First-principles data

Ag3 Ba5 (space group Fmmm, no. 69), substitutional magnesium on the silver site (Mg_Ag) (10-fold site), 1-in-12 replacement; HSE12s; density of states within about 0.4 eV of the Fermi level 0.891 states/eV per atom